First-principles data

| compound | system | method | remark | result |
|---|---|---|---|---|
| Si vacancy near the interface of SiO2 on 4H-SiC(11-20) | 6.8 Å into the 4H-SiC from interface 2, at a site bonded to 4 C | r²SCAN | one site in one model; a metastable level in HSE06; the defect moves or rebonds away from this site; the same calculation in HSE06 missed its lab check | ε(+1/-1) − E_VBM, 4H-SiC 1.43 eV |
| O vacancy close to the interface between Al2O3 and 4H-SiC(0001) | 0.8 Å into the amorphous Al2O3 from interface 1, the Si face, (0001), of 4H-SiC against Al2O3, at a site bonded to 1 Al + 1 Si | HISS | one site in one model; a metastable level in HSE06; includes a wider rearrangement of the stack; the same calculation in HSE06 missed its lab check | ε(+1/0) − E_VBM, 4H-SiC 1.40 eV |